Crystal & Symmetry & experiment & Functional & Formation energy per atom [eV/atom] \\
\hline
Fe8TiO14 & R3 & - & r2SCAN+U & -1.89 \\
Ta$_{2}$WO$_{8}$ & No. 63 & - & r2SCAN+rVV10 & -2.76 \\
La2AsN & P21/m & - & r²SCAN & -1.62 \\
SrCaNi2B2N2 & P4/nmm & - & r2SCAN+rVV10 & -0.93 \\
VN (vanadium mononitride) & No. 194 & VN (cubic, Fm-3m): formation enthalpy -217 kJ/mol & r²SCAN & -1.25 \\
YAl$_{12}$ & No. 176 & - & r²SCAN & -0.04 \\
Li2TiAs2 & P-3m1 & - & r2SCAN+rVV10 & -0.84 \\
CaSn$_{2}$O$_{4}$ & No. 74 & - & r²SCAN & -2.07 \\
MnAl$_{2}$B & No. 47 & - & r²SCAN & -0.20 \\
Ag$_{2}$PbBeS$_{4}$ & No. 82 & - & r2SCAN+rVV10 & -0.41 \\
Sc$_{2}$CI$_{2}$ & No. 164 & - & r2SCAN+D4 & -1.10 \\
CsPt$_{3}$In$_{5}$Ga & No. 166 & - & r2SCAN+rVV10 & -0.52 \\